First-principles data

crystal	method	remark	E_th (thermochemical, 0 K) [eV]
gas-phase dissociative ionization e⁻ + Sn(MeCp)2 → Sn(MeCp)⁺ + MeCp + 2 e⁻	B2GP-PLYP-D3(BJ)//ωB97X-D3(BJ)	not checked against measurements	7.83